Computed values

crystal; symmetry; system; theory; cell volume per atom [Å3/atom]
L12 scandium trialuminide; -; at a pressure of 4 GPa; DFT (PBE); 16.6
Sr3CuFe2O6; P4/mmm; -; PET-OMat-S (machine-learned potential); 14.1
Sr2SnPbO6; P4/mmm; at 4 GPa; SevenNet-l3i5 (machine-learned potential); 14.4
Y2Zn3Sb4; P-43m; at 1 GPa; DFT (PBEsol); 30.8
ordered Li₂AuSi₀.₅Sn₀.₅; R3m, #160; -; revPBE; 16.3
CdSn₂Se₂Te; C2, #5; -; rev-vdW-DF2; 28.7
Ta2N3; P-3m1; -; PET-OMat-S (machine-learned potential); 10.5
FeMnPdNi; Pmmm, #47; +1% axial strain in the [010] direction; DFT (PBE); 13.2